Compound, Space group, Functional, Result
BaHg2F6, #139, r2SCAN, frequency of the lowest-lying optical mode -42 cm⁻¹
KCuS, #62, r2SCAN+rVV10, frequency of the lowest-lying optical mode 23 cm⁻¹; maximum phonon frequency ω_max at Γ (with NAC) 432 cm⁻¹; ν(Cu) for oscillation in unison with its own images 181 cm⁻¹
niobium tetrachloride (NbCl4), #12, r2SCAN+rVV10, frequency of the lowest-lying optical mode 51 cm⁻¹; maximum phonon frequency ω_max at Γ (with NAC) 444 cm⁻¹
RbZrCl5, #12, r2SCAN+rVV10, frequency of the lowest-lying optical mode 42 cm⁻¹; maximum phonon frequency ω_max at Γ (with NAC) 386 cm⁻¹
TaNbO5, #2, r2SCAN+D4, frequency of the lowest-lying optical mode 92 cm⁻¹; maximum phonon frequency ω_max at Γ (with NAC) 981 cm⁻¹; total bandwidth of hyperbolic dispersion 756 cm⁻¹; lowest polar phonon frequency 176 cm⁻¹
HfClF3, #11, r2SCAN+rVV10, frequency of the lowest-lying optical mode 59 cm⁻¹; maximum phonon frequency ω_max at Γ (with NAC) 560 cm⁻¹; total bandwidth of hyperbolic dispersion 308 cm⁻¹; lowest polar phonon frequency 89 cm⁻¹
Sr3Nd2Al2O9, I4/mmm, r2SCAN+rVV10, frequency of the lowest-lying optical mode 74 cm⁻¹; lowest polar phonon frequency 79 cm⁻¹; Reststrahlen band width (Re ε < 0) within 30–330 cm⁻¹ 37 cm⁻¹
NbO2I, #40, r2SCAN+rVV10, frequency of the lowest-lying optical mode 51 cm⁻¹; maximum phonon frequency ω_max at Γ (with NAC) 848 cm⁻¹; total bandwidth of hyperbolic dispersion 433 cm⁻¹